Calculated properties

Calculations on an In atom (bonded to 6 O; 2.85 Å from the defect) at interstitial H (charge -1; as a hydroxyl; nearest metals Ga at 2.3 Å, In at 2.5 Å, In at 2.7 Å, In at 2.7 Å and In at 2.9 Å) in amorphous In-Ga oxide (In:Ga = 1:1) with LAK on r2SCAN geometries (remark: such values missed their lab check, which had only other elements; a learned potential made the glass; metals trap two of the electrons, and in HSE06 such forms are almost never as stable as charge +1; the sign means little, as η is near 1) yield a ¹¹⁵In quadrupole coupling C_Q (eQV_zz/h) of -171 MHz.
With rev-vdW-DF2//r2SCAN+rVV10, we obtain for the removal of one surface atom as Mo(g) on molybdenum (100) surface, bare before adsorption, with 5.1 × 10¹⁴ S atoms/cm² adsorbed (0.79 nm² surface cell) (remark: not checked against measurements; an upper bound; r2SCAN+rVV10's magnetism here may be an artefact) an energy of removal at the most favourable site found, using surface ligands where any are needed of 7.26 eV.
Calculations on a substitutional tin impurity at the cadmium site (SnCd) in wurtzite cadmium sulfide (P6$_3$mc, #186) with DD-RSH-CAM (remark: a further charge may be stable) yield a most positive thermodynamically stable charge state of 2 e and a lowest stable charge state of 0.00 e.
With r2SCAN on HSE06 geometries, we obtain for N on O's site next to a vacancy of Al in α-Al2O3 (R-3c) (charge -3, spin 1/2, about C1 symmetry, nucleus: Al with 5 O at 1.85 to 2.00 Å and 1 N at 1.89 Å, 1.89 Å from the atom with the most spin) an e²qQ/h of ²⁷Al of -6.00 MHz and a spin-up minus spin-down electron count in the atom's Voronoi cell of -0.003 electrons.
With ωB97M-V//PBE0-D3(BJ), we obtain for the gas-phase reaction MoH6 + NH3 → MoH5(NH2) + H2 (remark: not checked against measurements) a reaction enthalpy at 298 K of -87.0 kJ mol⁻¹, a Gibbs free energy change of the reaction at 298 K and 1 bar of -81 kJ mol⁻¹, a Gibbs free energy change of the reaction at 500 K and 1 bar of -78 kJ mol⁻¹ and a Gibbs free energy change of the reaction at 700 K and 1 bar of -77 kJ mol⁻¹.
Calculations on the conversion of adsorbed Ti(NH$_3$)Cl to adsorbed Ti(HCl)(NH$_2$) on the N/Ti-terminated TiN(100) surface with rev-vdW-DF2 (remark: this method missed its lab check) yield an activation barrier relative to the adsorbed reactant of 1.85 eV.
Calculations on an O atom (bonded to 1 In, 2 Ga and 1 Zn; 1.85 Å from the defect) at interstitial H (charge -1; as a hydroxyl; nearest metals Zn at 2.3 Å, Ga at 2.5 Å, In at 2.7 Å, In at 2.7 Å and In at 2.7 Å) in non-crystalline In–Ga–Zn oxide with [In]:[Ga]:[Zn] = 3:2:1 with LAK on r2SCAN geometries (remark: such values missed their lab check; a learned potential made the glass; it may ionize in a larger cell; metals trap two of the electrons, and in HSE06 such forms are almost never as stable as charge +1; includes a lasting rearrangement of the glass; the sign means little, as η is near 1) yield a ¹⁷O quadrupole coupling constant (C_Q) of -2.50 MHz.
With ωB97M-V/SMD//B3LYP-D4, we obtain for the first intermediate in the aqueous oxidation of the Si-Si bond of Si(OSiH3)(SiH3)2-SiH3 (a cluster model of silicon under its native oxide) by HO2⁻ (3 further explicit waters, etchant at 1 mol/L, multistep oxidation; at this point: with the bond whole) a WBI of the Si–Si bond to the leaving group of 0.93, an intrinsic atomic orbital partial charge on the central silicon atom of 0.42 e and an IAO partial charge of the leaving silicon atom of 0.52 e.